Compound & Symmetry & System & Theory & Result \\
\hline
(101) Nb₂Pd surface & I4/mcm, #140 & 4.0 Å thick & r2SCAN & mean distance to the closest neighbouring atom 2.485 Å; distance between the top and bottom atomic planes of the slab 2.295 Å; shortest interatomic contact 2.388 Å \\
In3Al2N4As & R3m & (11-20) surface, 7.0 Å film & r2SCAN & mean distance to the closest neighbouring atom 1.999 Å; distance between the top and bottom atomic planes of the slab 6.819 Å; shortest interatomic contact 1.793 Å \\
BaCa4Zn & P4/mmm & (110) surface, 5.4 Å film & r2SCAN & mean distance to the closest neighbouring atom 3.467 Å; distance between the top and bottom atomic planes of the slab 3.328 Å; shortest interatomic contact 3.007 Å \\
Au5CuSn6 & P-31m & (10-10) surface, 6.4 Å film & r2SCAN & mean distance to the closest neighbouring atom 2.705 Å; distance between the top and bottom atomic planes of the slab 4.246 Å; shortest interatomic contact 2.620 Å \\
(100) Sb₄SeTe₅ surface & Imm2, #44 & 8.7 Å thick & r2SCAN & mean distance to the closest neighbouring atom 2.782 Å; distance between the top and bottom atomic planes of the slab 7.603 Å; shortest interatomic contact 2.543 Å \\
KAgInCl6 & C2 & (100) surface, 3.5 Å film & r2SCAN & mean distance to the closest neighbouring atom 2.449 Å; distance between the top and bottom atomic planes of the slab 2.606 Å; shortest interatomic contact 2.365 Å \\
ZrSe2Br2 & P-1 & sheet, 1 layer & HSE06+D3 & mean distance to the closest neighbouring atom 2.559 Å; vertical height h between the lowest and highest atoms 4.257 Å; a 6.809 Å; lattice parameter b 12.42 Å \\
PSe₄Y & P1̄, #2 & two-dimensional (2D) nanosheet, 1-layer & r2SCAN+D3(BJ) & mean distance to the closest neighbouring atom 2.304 Å; vertical height h between the lowest and highest atoms 5.514 Å; a 6.631 Å; lattice parameter b 6.859 Å \\